r2SCAN+rVV10 run on Ta5Ge3 (tantalum germanide) in #140 finished: shear modulus = 123 GPa, Young's modulus = 310 GPa
r²SCAN run on hafnium silicon selenide in #129 finished: shear modulus = 45 GPa, Young's modulus = 105 GPa
r²SCAN run on MgRhSb (magnesium rhodium antimonide) in #216 finished: shear modulus = 38 GPa, Young's modulus = 101 GPa
r²SCAN run on BaCuSiTe3 in #7 finished: shear modulus = 13 GPa, Young's modulus = 33 GPa
r²SCAN run on P3SbSi2Zn2 in #5 finished: shear modulus = 52 GPa, Young's modulus = 128 GPa
r2SCAN+rVV10 run on Br4Cl2Rb2Tc in #139 finished: shear modulus = 10 GPa, Young's modulus = 25 GPa
r2SCAN+rVV10 run on cubic perovskite BaO3Pa finished: shear modulus = 56 GPa, Young's modulus = 147 GPa
r²SCAN run on ordered In1.5Ga0.5O3 in #206 finished: shear modulus = 72 GPa, Young's modulus = 190 GPa